## tantalum ruthenium boride (Ta$_{7}$Ru$_{6}$B$_{8}$) (P6/m, no. 175), gallium substituting for boron (6-fold site), 1 in 16
GGA-PBEsol results
electronic DOS in a window of about ±0.4 eV centered on the Fermi energy: 0.420 states/eV per atom

## titanium tin antimonide (Ti$_{6}$SnSb$_{2}$), (10-10)-oriented film, about 12 Å thick (on the ordered crystal's own axes), with Zr for the outermost Ti
GGA-PBEsol results
remark: doubtful: the cells may be in different spin or electronic states, so their differences needn't come from the stated change
electronic DOS in a window of about ±0.2 eV centered on the Fermi energy: 0.872 states/eV per atom

## YbIr intermetallic, (110)-oriented film, about 12 Å thick, with Pd for the outermost Ir
HSE12 results
work function: 2.96 eV

## cadmium zinc oxide (CdZnO$_{2}$) (Cmc2$_{1}$, no. 36), (010) slab, 12.6 Å film
r²SCAN results
CBM depth below vacuum: 5.19 eV

## niobium cobalt germanide (NbCoGe) (Pnma, no. 62), (010) slab, 5.6 Å film
r²SCAN results
work function: 4.54 eV

## CaMg$_{6}$Cu$_{6}$ intermetallic (C2/m, no. 12)
r²SCAN results
a-axis lattice constant: 10.54 Å
lattice parameter b: 9.144 Å
c lattice constant: 5.165 Å

## FeCo2Pt5Ni2 (P4/mmm), (110) surface, 3.8 Å film
HSE results
remark: doubtful: the cells may be in different spin or electronic states, so their differences needn't come from the stated change
work function: 5.09 eV

## cadmium mercury selenide (Cd$_{4}$HgSe$_{5}$) (I-4m2, no. 119), (100) slab, 4.3 Å film
r²SCAN results
calculated electronic band gap: 1.94 eV

## Cs3TaO4 (I-42m), (100) surface, 15.3 Å film
r²SCAN+D3(BJ)-ATM results
IP: 4.77 eV

## Fe8Pt (I4/mmm)
HSE results
remark: doubtful: it includes the strain energy of another functional's geometry
formation energy: -0.11 eV/atom

## Nb2Fe3Al (P63/mmc)
GGA-PBEsol results
net magnetic moment μ: 0.73 μB/atom

## Ba$_{4}$SrZn$_{5}$ intermetallic (P4/mmm, no. 123)
r²SCAN+SOC results
electronic DOS in a window of about ±0.2 eV centered on the Fermi energy: 0.798 states/eV per atom